Computed values

HSE run on RhCu8 in I4/mmm finished: electronic density of states near the Fermi level (within about 0.2 eV) = 0.284 states/eV per atom